When an O atom (bonded to 2 In and 1 Ga; 3.75 Å from the defect) at interstitial H (charge +1; as a hydroxyl; nearest metals Zn at 2.4 Å, Zn at 2.4 Å, In at 2.5 Å, Ga at 2.6 Å and Ga at 2.9 Å) in amorphous InGaZnO$_{4}$ quenched at 3 K/ps is calculated with LAK on r²SCAN geometries (remark: such values missed their lab check; a learned potential made the glass; includes a lasting rearrangement of the glass; the sign means little, as η is near 1), the quadrupole coupling C_Q of ¹⁷O is -3.49 MHz.